Computed values

BaSiP2O8 in C2/m, no. 12, -1% uniaxial strain along [010]; PET-OMAD-S+D3(BJ) (machine-learned potential); E_strain 0.960 meV per atom; stress along the uniaxial loading direction (positive for tension) -2.503 GPa
La4N2S3 in C2/c, no. 15, +3% uniaxial strain along [010]; r²SCAN; E_strain 6.573 meV per atom; stress along the uniaxial loading direction (positive for tension) 2.838 GPa
ordered GaAs0.5Sb0.5 in P3m1, no. 156, +2.4% uniaxial strain along [11-20]; GGA-PBEsol; E_strain 3.795 meV per atom; stress along the uniaxial loading direction (positive for tension) 2.031 GPa
Co3N in P6322, -0.75% uniaxial strain along [0001]; MACE-MPA-0 (machine-learned potential); E_strain 0.374 meV per atom; stress along the uniaxial loading direction (positive for tension) -1.706 GPa
ordered ScTe0.5Se1.5 in P1, no. 1, -4.5% biaxial strain in the (010) plane; r2SCAN+SOC; E_strain 26.42 meV per atom; mean in-plane stress (negative in compression) -3.884 GPa
A15 Nb3Ge in Pm-3n, no. 223, +3% uniaxial strain along [001], other dimensions held; GGA-PBEsol (remark: doubtful); E_strain 8.542 meV per atom
barium magnesium oxide (BaMg2O3) in Immm, no. 71, -0.75% biaxial strain in the (010) plane; rigid-ion Morse (force field); E_strain 0.886 meV per atom; mean in-plane stress (negative in compression) -1.441 GPa
ZnCd2Se3 in P3m1, -3% uniaxial strain along [0001]; PET-OMAD-S (machine-learned potential); E_strain 5.022 meV per atom; stress along the uniaxial loading direction (positive for tension) -1.992 GPa
AlN in F-43m, -1% biaxial strain in the (001) plane; SevenNet-l3i5 (machine-learned potential); E_strain 1.787 meV per atom; mean in-plane stress (negative in compression) -2.730 GPa
W2Mo2S7Se in P3m1, -0.75% biaxial strain in the (0001) plane; GFN1-xTB (tight binding) (remark: doubtful: it relaxed to a cell whose proportions differ from the given one's by over 8%); E_strain 1.286 meV per atom; mean in-plane stress (negative in compression) -1.601 GPa
rock-salt CaO, +1% biaxial strain in the (110) plane; rigid-ion Morse (force field); E_strain 1.832 meV per atom; mean in-plane stress (negative in compression) 2.122 GPa
Ga3AlAs2Sb2 in Pmm2, no. 25, +1.6% biaxial strain in the (100) plane; GGA-PBEsol; E_strain 4.291 meV per atom; mean in-plane stress (negative in compression) 1.605 GPa